DFT results

A (01-15)-oriented surface of 12R-Ba4ZrRu3O12 was studied in DFT (r2SCAN) (remark: may be polar), where its surface energy γ equals 1.15 J m⁻². Within perturbation theory (r2SCAN), nitratine (NaNO3) (R-3c) is found to have a high-frequency dielectric constant ε∞ used in the AMSET calculation of 2.2.